First-principles data

A 2D slab of InS (indium monosulfide) (at the lattice parameters of InSe) was studied in PET-OMat-S (machine-learned potential), where its frequency of the lowest Γ-point optical mode (negative values denote imaginary frequencies) equals 41.81 cm⁻¹.

VZn2Al (P4/mmm) (-2% biaxial strain in the (100) plane) was studied in DFT-PBE, where its frequency of the lowest Γ-point optical mode (negative values denote imaginary frequencies) equals 168.0 cm⁻¹.

Within DFT-PBEsol, ZrPt2NiSi4 (Pm) is found to have a frequency of the lowest Γ-point optical mode (negative values denote imaginary frequencies) of 56.93 cm⁻¹.

GaLu3O6 (Cm) was studied in DFT-PBEsol, where its frequency of the lowest Γ-point optical mode (negative values denote imaginary frequencies) equals 57.15 cm⁻¹.

A 2D slab of PbSe (lead selenide) was studied in DFT (LDA), where its frequency of the lowest Γ-point optical mode (negative values denote imaginary frequencies) equals 144.6 cm⁻¹.

V₂Zr₂C₃N (#166) was studied in PET-MAD-S 1.6 (machine-learned potential), where its frequency of the lowest Γ-point optical mode (negative values denote imaginary frequencies) equals 13.71 cm⁻¹.

Within PET-OMat-S (machine-learned potential), PdNiSi₂ (#25) (remark: doubtful) is found to have a frequency of the lowest Γ-point optical mode (negative values denote imaginary frequencies) of 67.85 cm⁻¹.

HgPbO3 (Cmcm) was studied in SevenNet-0 (machine-learned potential), where its frequency of the lowest Γ-point optical mode (negative values denote imaginary frequencies) equals -85.56 cm⁻¹.